{"compound": "Zn2SnS4", "space_group": "No. 82", "system": "at the lattice parameters of Zn2SnSe4", "method": "HSE06", "theoretical band gap [eV]": 2.29}
{"compound": "FrRbTiCl6", "space_group": "No. 216", "method": "r2SCAN", "remark": "doubtful", "electron effective mass [m_e]": 2.99}
{"compound": "In6AsP3Sb2", "space_group": "No. 1", "method": "HSE12s", "theoretical smallest direct gap [eV]": 0.515}
{"compound": "chalcopyrite ZnGeSb2", "space_group": "I-42d", "system": "+1.5% biaxial strain in the (001) plane", "method": "LDA", "energy relative to the unstrained cell [meV/atom]": 3.152, "mean in-plane stress, positive in tension [GPa]": 1.227}
{"compound": "CsRbHgO2", "space_group": "No. 107", "method": "AM05", "formation energy [eV/atom]": -1.12}
{"compound": "PdNO2Cl6", "space_group": "No. 65", "system": "under 1.5 GPa", "method": "r2SCAN", "density of states within about 0.2 eV of the Fermi level [states/eV per atom]": 0.581, "spin polarisation near the Fermi level [%]": -66.81, "largest spin moment on one atom [μB]": 0.134}
{"compound": "SbSeCl", "space_group": "No. 11", "method": "SevenNet-0+D3(BJ) (machine-learned potential)", "formation energy [eV/atom]": -0.62}
{"compound": "ordered Mg0.5Zn0.5Se", "space_group": "No. 166", "method": "mBJ", "theoretical smallest direct gap [eV]": 1.814}
{"compound": "gamma titanium monoaluminide", "system": "under +1.2% shear between [001] and [110]", "method": "HSE06", "density of states within about 0.2 eV of the Fermi level [states/eV per atom]": 0.553, "mean Fermi velocity [10⁵ m/s]": 5.435, "energy relative to the unstrained cell [meV/atom]": 0.926, "shear stress [GPa]": 1.540}
{"compound": "BaSr2Mg", "space_group": "No. 123", "method": "r2SCAN", "resistivity from phonons at 300 K (in the basal plane) [μΩ cm]": 51.95, "resistivity from phonons at 300 K (along c) [μΩ cm]": 44.82, "electron-phonon coupling constant λ": 0.378, "electrons' mean free path at 300 K [nm]": 6.055}
{"compound": "Ag2CdZn3Ga2S8", "space_group": "No. 1", "method": "r2SCAN", "lattice constant a [Å]": 6.422, "lattice constant b [Å]": 6.683, "lattice constant c [Å]": 7.917, "density [g/cm³]": 4.498, "mean distance to the nearest neighbour [Å]": 2.336, "mean distance from Ga to its 4 nearest neighbours [Å]": 2.283}
{"compound": "In4GaP2Sb3", "space_group": "No. 160", "method": "r2SCAN+rVV10", "formation energy [eV/atom]": -0.22}